Simulation summary

- CoNi3GeSi3 (Pm, #6): MACE-MPA-0 (machine-learned potential) (remark: without LO-TO splitting) highest optical phonon frequency at Γ 363 cm^-1
- HfZrC2 (R-3m, #166): PET-MAD-S 1.6 (machine-learned potential) (remark: without LO-TO splitting) highest optical phonon frequency at Γ 667 cm^-1
- NaLiBi2O6 (R3, #146): MACE-MPA-0 (machine-learned potential) (remark: without LO-TO splitting) highest optical phonon frequency at Γ 561 cm^-1
- SnGe3 (P3m1), +4.5% shear strain between [1-100] and [11-20]: GFN1-xTB (tight binding) (remark: without LO-TO splitting) highest optical phonon frequency at Γ 241 cm^-1